| formula | symmetry | system | method | remark | result |
|---|---|---|---|---|---|
| La<sub>2</sub>O<sub>3</sub>(0001) (hexagonal, hydroxylated, 10.0 OH/nm²) | - | band of the bend of OH bonded to two La (mixed with the bend of OH bonded to three La; one mode per cell) at the reacting site after the step O-H* + MoO2Cl2 → O-MoO2Cl* + HCl, cell covering 1.2 square nanometres | r2SCAN+rVV10 | not checked against measurements; one of several forms of this termination; the product may have lower forms; less sure, as it couples to atoms that were held | infrared intensity per cell for polarization perpendicular to the surface 0.8 km/mol |
| amorphous InGaZnO<sub>4</sub> with an amorphous SiO<sub>2</sub> overlayer | - | added Cl atom (bonded to 3 In at 2.57 to 2.67 Å; 1.5 Å into the amorphous InGaZnO4 from the interface) at an O vacancy with added Cl (charge +1; 1.5 Å into the amorphous InGaZnO4 from the interface) in a stack | HSE06 ΔSCF | atoms' shifts narrowly missed their lab check; one small model of the interface | Cl 2p3/2 BE vs. amorphous InGaZnO<sub>4</sub> VBM (calibrated to one measured line) 197.76 eV |
| amorphous oxide with a metal composition of In:Ga:Zn = 1:2:1 | - | Ga atom (neighbours O at 1.82, 1.83 and 1.87 Å; H at 1.65 Å; nearest metal Ga at 3.07 Å; 1.65 Å from the defect) at interstitial H (charge -1; as H on metal; nearest metals Ga at 1.7 Å, In at 2.1 Å, Zn at 3.5 Å, Ga at 3.6 Å and Ga at 3.8 Å) | DFT-r2SCAN | such values missed their lab check; a learned potential made the glass; usually not the lowest form at this charge; includes a lasting rearrangement of the glass | gallium-71 quadrupolar coupling C_Q 3.7 MHz; quadrupolar asymmetry 0.65 |
| beta-Si<sub>3</sub>N<sub>4</sub> | P6<sub>3</sub>/m | lead substituting for silicon (PbSi), charge -1, spin 1/2, about Cs symmetry, nucleus: N with 2 Si at 1.65 to 1.66 Å and 1 Pb at 2.15 Å, 2.15 Å from the atom with the most spin, mean of 2 alike | DD-PBE0 on HSE06 geometries | this charge is never the stable one | isotropic ¹⁴N hfcc 65.0 MHz; dipolar hyperfine coupling T of ¹⁴N (A∥ = A<sub>iso</sub> + 2T) 9.49 MHz; ¹⁴N quadrupole coupling constant e²qQ/h -1.83 MHz; integrated spin magnetization in the atom's Voronoi volume 0.184 electrons |
| diamond(111), with one H on each top C atom | - | Hf atom (in Cl3Hf; bonded to 3 Cl, and to C of the surface) of the adsorbed product of the step C-H* + HfCl4 → C-HfCl3* + HCl, coverage 1.14 per nm² | r2SCAN ΔSCF on r2SCAN+rVV10 geometries | not checked against measurements; the product may have lower forms; less sure for a transition metal in a compound | Hf 4f7/2 BE shift, initial-state part (reference: Hf bonded to 4 Cl in gas-phase HfCl<sub>4</sub>) -0.98 eV |
| an extra Sn atom in amorphous LaAlO3 | - | charge 0, mean over cells' lowest sites | DFT-r2SCAN | not checked against measurements; a learned potential made the glass | insertion energy relative to bulk Sn 2.44 eV; solution energy relative to a free Sn atom -0.69 eV |
| otherwise pristine GaP(110) surface | - | reaction PH3(g) + Cl* → PH2* + HCl(g) (exchange with a surface group; the molecule's H atom bonds to the surface group's Cl atom, and the rest of the molecule stays on the surface) at a surface Ga atom, an adjacent P capped with H, A<sub>cell</sub> = 1.25 nm² | transition-state theory on HSE06-D3(BJ)//r2SCAN+rVV10 | not checked against measurements; the barrier may be largely the molecule's release from another site; the products lie above the transition state; the saddle may be that of another motion | log10 of the reaction rate per free site (s⁻¹) from the gas phase at 1 Torr and 400 °C -1.4; log10 of the reaction rate per free site (s⁻¹) from the gas phase at 1 Torr and 550 °C -0.6; log10 of the reaction rate per free site (s⁻¹) from the gas phase at 1 Torr and 700 °C -0.1; log10 of the first-order rate constant in s⁻¹ for barrier crossing from the adsorbed state at 400 °C 0.2; log10 of the first-order rate constant in s⁻¹ for barrier crossing from the adsorbed state at 550 °C 2.6; log10 of the first-order rate constant in s⁻¹ for barrier crossing from the adsorbed state at 700 °C 4.2 |
| monoclinic HfO<sub>2</sub> | P2<sub>1</sub>/c | magnesium-scandium pair (MgHf–ScHf), charge 0, spin 1/2, about C1 symmetry, nucleus: Mg with 7 O at 2.00 to 2.44 Å, part of the defect, 2.44 Å from the atom with the most spin | PBEsol on HSE06 geometries | the sign means little, as η is near 1 | ²⁵Mg quadrupolar coupling constant C<sub>Q</sub> 3.28 MHz |
| wurtzite-structured Zn<sub>0.67</sub>Mg<sub>0.33</sub>O(0001) thin film with zirconium (0001) top and bottom electrodes shorted together | - | 8 cation planes across the film, ordered cation sublattice with zigzag chains of the minority species, film's in-plane lattice imposed on hcp Zr, no domain walls | LDA on r2SCAN+rVV10 geometries | not checked against measurements; an interface reacted; carriers spilled into the film in r2SCAN+rVV10, so barriers and fields reflect a pinned band edge, not the interface | through-thickness electric field in the film (positive along P, negative against it) 4.0 MV/cm |
| reaction of Ga(C<sub>2</sub>H<sub>5</sub>)<sub>2</sub>(NH<sub>2</sub>) with NH<sub>3</sub> to form Ga(C<sub>2</sub>H<sub>5</sub>)(NH<sub>2</sub>)<sub>2</sub> and C<sub>2</sub>H<sub>6</sub> in the gas phase | - | - | r2SCAN-D4//ωB97X-D3(BJ) | - | heat of reaction ΔH at 298 K -56.0 kJ mol⁻¹ |
| cluster of 5 Nb atoms on the clean (100) surface of distorted cubic TaN | - | no reaction with the surface | DFT-PBEsol | the same calculation in r2SCAN+rVV10 missed its lab check; rests on an intact structure that is metastable against reacting with the surface; a soft, vacancy-free slab, unlike the real crystal | energy change on going from the flat-lying to the heaped or upright form 0.43 eV |
| tetragonal (P42/nmc) ZrO2 with La on 6.25% of the cation sites and Nb on 6.25% of the cation sites | - | clamped to the polar phase's (001) plane at 0% biaxial strain, in its own lowest orientation, one quasi-random Zr28La2Nb2O64 cell | HSE06 on r2SCAN+rVV10 geometries | not checked against measurements | calculated band gap E<sub>g</sub> (counting any defect levels) 4.8 eV |
| wurtzite AlN | P63mc | Tc on Al's site, charge +2, spin 1, about C3v symmetry, nucleus: Al with 4 N at 1.86 to 1.97 Å, 3.07 Å from the atom with the most spin, mean of 3 alike | r2SCAN on HSE06 geometries | the isotropic part lacks core polarization | a<sub>iso</sub>(²⁷Al) 13.2 MHz; ²⁷Al anisotropic hyperfine constant b (A∥ = a + 2b) 1.50 MHz |
| (111) face of bare nickel | - | ordered monolayer of the alcohol C4H10O (R-OH → RO* + ½ H2, R = butyl), coverage 5.5 molecules nm⁻², 2 per surface cell | rev-vdW-DF2 | this kind of calculation missed its lab check | d<sub>SAM</sub> (top uncoated-surface atom to top adsorbate atom, excl. H) 6.1 angstrom |
| amorphous InGaO_x (In/Ga = 2/1) | - | O atom (bonded to 3 In and 1 Ga; 2.87 Å from the defect) at an O vacancy holding two H (charge 0; as two H on metals; the missing O was bonded to 2 In and 2 Ga; nearest metals In at 1.9 Å, Ga at 2.1 Å, In at 2.1 Å, Ga at 2.9 Å and Ga at 3.4 Å) | DFT-r2SCAN | not checked against measurements; a learned potential made the glass; includes a lasting rearrangement of the glass; with the core hole its sign may differ | initial-state ΔBE(O 1s) vs. the O mean in the defect-free film -0.07 eV; O 1s BE shift (initial state only, same atom, defective minus pristine) -0.22 eV |
| zinc-blende InP | - | cerium substituting for indium (CeIn) | r2SCAN+rVV10 | - | closest cerium–phosphorus distance, charge state +1 2.68 angstrom; Ce dopant offset from the lattice site at q = +1 0.67 angstrom; closest cerium–phosphorus distance, charge state 0 2.72 angstrom; Ce dopant offset from the lattice site at q = 0 0.39 angstrom |